Computed values

amorphous InGaZnO4, O atom (bonded to 1 In, 1 Ga and 1 Zn; to 2 In, 1 Ga and 1 Zn without the defect; 3.05 Å from the defect) at interstitial H (charge -1; as a hydroxyl; nearest metals Zn at 2.3 Å, Zn at 2.5 Å, Zn at 2.6 Å, In at 2.7 Å and Ga at 3.3 Å); LAK on r2SCAN geometries (remark: such values missed their lab check; a learned potential made the glass; it may ionize in a larger cell; metals trap two of the electrons, and in HSE06 such forms are almost never as stable as charge +1); ¹⁷O quadrupolar coupling constant C_Q: 4.82 MHz